Calculated properties

w-AlN, germanium–lithium defect pair (Ge$_{\mathrm{Al}}$–Li$_{\mathrm{Al}}$), charge 0, spin 1/2, about Cs symmetry, nucleus: Al with 4 N at 1.87 to 1.91 Å, 1.89 Å from the atom with the most spin, mean of 2 alike | r²SCAN on HSE06 geometries (remark: the isotropic part lacks core polarization) | isotropic hyperfine parameter a for ²⁷Al -25.9 MHz | ²⁷Al anisotropic hyperfine constant b (A∥ = a + 2b) 0.72 MHz